DFT results

ZnSnO3 (space group Cm, monoclinic) by rigid-ion Morse (force field) (remark: doubtful: it relaxed to a cell whose proportions differ from the given one's by over 8%; without LO-TO splitting) => highest zone-center phonon frequency 840 cm-1
MnCoNi2 (space group Pmmm, orthorhombic), (001) in-plane biaxial strain of -1.6% by GGA-PBE (remark: not the ground state) => net magnetic moment 1.50 μB/atom
Ta3NbC4 (space group Cmmm) by PET-OMat-S (machine-learned potential) => lowest optical phonon at the zone centre (negative if imaginary) 78.82 cm⁻¹
GeSb2SeTe3, isolated sheet, isotropic in-plane strain of -1.5% by GGA-PBEsol => hole mass (harmonic mean over directions) 0.253 m_e, energy relative to the unstrained cell 3.832 meV/atom, mean in-plane stress, positive in tension -1.922 N/m
MgCd2Zn2S5 (space group R3m), at 4 GPa by GGA-PBE => static dielectric constant 8.5
wurtzite AlN (space group P63mc), +2.4% shear strain between [0001] and [1-100] by MEAM (force field) => energy relative to the unstrained cell 1.291 meV/atom, shear stress 1.647 GPa
MoAl (space group Cmmm, orthorhombic) by r²SCAN => longest distance from Al to its first shell of neighbours 3.279 Å
MnTe (space group P6_3/mmc, hexagonal), under 2 GPa by LDA => mean Fermi velocity 3.411 10⁵ m/s, largest spin moment on one atom 4.065 μB; vs measured: MnTe (NiAs type, P63/mmc) at ambient pressure: ordered moment = 5 μB (for Mn)
Zr2MnCoSe2 (space group R3m), -3% biaxial strain in the (0001) plane by MACE-MPA-0 (machine-learned potential) => volume 16.9 Å³/atom
MnFeCoPd (space group Amm2, orthorhombic), (001) in-plane biaxial strain of +3% by GGA-PBE => lattice constant a 4.305 Å, lattice constant b 6.171 Å, lattice constant c 8.267 Å, density 8.352 g/cm³, mean distance to the nearest neighbour 2.530 Å, shortest distance from Mn to its first shell of neighbours 2.544 Å
PbS (space group Cmcm) by LDA => formation energy -0.59 eV/atom; vs measured: PbS (cubic, Fm-3m): formation enthalpy = -98.3 kJ/mol (298 K)
Nb5MoN6 (space group Amm2), +2% uniaxial strain along [010], other dimensions held by rev-vdW-DF2 => density of states within about 0.4 eV of the Fermi level 0.240 states/eV per atom
LiAuMoCl6 (space group R3, rhombohedral) by rev-vdW-DF2 => density 4.219 g/cm³, mean distance to the nearest neighbour 2.409 Å, lattice constant a 6.363 Å, lattice constant c 17.26 Å, mean distance from the Mo site to its 6 nearest neighbours 2.395 Å
WS2, isolated sheet, isotropic in-plane strain of +0.75% by GFN1-xTB (tight binding) => energy relative to the unstrained cell 1.439 meV/atom, mean in-plane stress, positive in tension 1.021 N/m
ZrSi5C2Ge4 (space group Pm) by LAK (remark: doubtful) => density of states within about 0.4 eV of the Fermi level 0.107 states/eV per atom
ZrS2 (space group P-3m1, trigonal), (0001) in-plane biaxial strain of -2.25% by LDA => calculated band gap 0.39 eV; vs measured: unstrained ZrS2 (P-3m1): band gap = 1.82 eV